Within DFT-r2SCAN, VCo2 (P42/mnm) is found to have a compression modulus of 205 GPa.

CeTh3O8 (Pm-3m) was studied in DFT-r2SCAN, where its volume equals 14.3 A^3/atom.